Simulation summary

Formula, Symmetry, Theory, Formation energy per atom [eV atom⁻¹]
AgCaP, P-62m, GGA-PBEsol, -0.81